Q: What does r2SCAN+rVV10//rev-vdW-DF2 give for H abstraction from H2O* forming OH* and H* on Rh(211) functionalized with 1.7 acac per nm² (1.78 nm² cell, acac: acetylacetonate) (remark: the same calculation in rev-vdW-DF2 missed its lab check on clean surfaces' barriers; the slab's lower magnetic state isn't used; the clean surface's cell may differ in width)?
A: The ΔΔE_TS (covered − clean, each vs. gas phase) is 0.08 eV.

Q: What does optB88-vdW//rev-vdW-DF2 give for CH3OH* + F* → CH3O* + HF* on Ir(211) (12.8 F/nm² precoverage) (slab cell with a surface area of 1.09 nm²) (remark: the same calculation in rev-vdW-DF2 missed its lab check on clean surfaces' barriers; the layer rearranges into a higher form than its reference, and a lower one may exist; it binds differently on the clean surface; the clean surface's value is doubtful; the top lies below the separated reactants or products)?
A: The ΔΔE_TS (covered − clean, each vs. gas phase) is 0.48 eV.